PBE0-D3(BJ) on r2SCAN+rVV10 geometries gives one He atom in La2Si2O7 with an amorphous structure (remark: not checked against measurements; a learned potential made the glass) a median lowest-site insertion energy E_ins (5 cells, free-gas reference, negative = bound) of 0.03 eV.

LAK on r2SCAN geometries predicts that an In atom (bonded to 5 O; 3.29 Å from the defect) at an O vacancy (charge +2; the missing O was bonded to 4 In; nearest metals In at 2.2 Å, In at 2.4 Å, In at 2.7 Å, In at 2.7 Å and In at 3.3 Å) in a-InGaO (In:Ga = 3:1) (remark: such values missed their lab check, which had only other elements; a learned potential made the glass; includes a lasting rearrangement of the glass) has a ¹¹⁵In quadrupole coupling C_Q (eQV_zz/h) of 145 MHz.

HSE06 (partly with r2SCAN force constants) + T-matrix predicts that Si on O's site in bixbyite In2O3 (Ia-3) (charge +4, Si relaxed off the site, like an interstitial beside a vacancy) (remark: not checked against measurements; the defect's scattering is probably a little low; a charged defect's resonance can depend on the cell's size) has a lowest frequency of resonant phonon scattering, identified from phase shifts, sharp or broad of 1.5 THz.

harmonic transition-state theory on r2SCAN+rVV10//rev-vdW-DF2 gives the formation of RhO* and hfac* from RhO(hfac)* on the Rh(100) substrate (hfac: hexafluoroacetylacetonate) (remark: the same calculation in rev-vdW-DF2 missed its lab check on barriers; an earlier saddle may be higher) a log₁₀ of the forward rate constant k_f (s⁻¹) at 200 °C of 7.1, a log₁₀ of the forward rate constant k_f (s⁻¹) at 300 °C of 8.0, a log₁₀ of the forward rate constant k_f (s⁻¹) at 400 °C of 8.7 and a log10 of the reverse rate coefficient in s⁻¹ per surface site at 300 °C, for unit coverages of the reacting species of 10.3.

PBEsol on HSE06 geometries predicts that Ca on Al's site next to O on N's site in wurtzite AlN (P63mc) (charge +1, spin 1/2, about C1 symmetry, nucleus: N with 4 Al at 1.86 to 1.90 Å, 2.8 Å from the atom with the most spin) has an isotropic ¹⁴N hfcc of 2.19 MHz, a ¹⁴N dipolar HFCC A_dip (A∥ = A_iso + 2A_dip) of 3.93 MHz, a ¹⁴N NQCC of 0.24 MHz and a site spin magnetisation (Voronoi-cell integration) of 0.074 electrons.

RPBE//r2SCAN+rVV10 gives the reaction TiCl4 → TiCl3* + Cl* (dissociative adsorption) on monolayer MoS2, with one top S in 16 missing (1.40 nm² slab cell) (remark: not checked against measurements) an E_ads before reaction (negative = bound) of 0.30 eV and a reaction energy ΔE, separated reactants → product, at the most favorable site found of 1.89 eV.

binary-encounter-Bethe (BEB) theory on G0W0 levels//ωB97X-D3(BJ) predicts that gaseous NiCl2(tmeda) (name: dichloro(tetramethylethylenediamine)nickel) (remark: not checked against measurements) has a Maxwellian electron-impact ionization rate coefficient at T_e = 2 eV of 7.9e-16 m³/s, a Maxwellian electron-impact ionization rate coefficient at T_e = 3 eV of 6.3e-15 m³/s, a Maxwellian electron-impact ionization rate coefficient at T_e = 5 eV of 4e-14 m³/s and a Maxwellian electron-impact ionization rate coefficient at T_e = 10 eV of 2.1e-13 m³/s.

DD-PBE0 on HSE06 geometries gives Zr_{Hf}–La_{Hf} in monoclinic hafnium dioxide (charge 0, spin 1/2, about C1 symmetry, nucleus: O with 2 Hf at 2.04 to 2.10 Å, 1 O at 2.09 Å and 1 La at 2.36 Å, with the most spin) an isotropic hyperfine parameter a for ¹⁷O of -53.2 MHz, an anisotropic part b of the ¹⁷O hyperfine interaction (A∥ = a_iso + 2b) of -80.4 MHz, an eQV_zz/h at the ¹⁷O nucleus of -8.09 MHz and a site spin magnetisation (Voronoi-cell integration) of 0.485 electrons.